PET-MAD-S 1.6 (machine-learned potential) run on MgYSc [P4/nmm] (remark: without LO-TO splitting) finished: highest-frequency Γ mode without LO–TO splitting = 233 cm⁻¹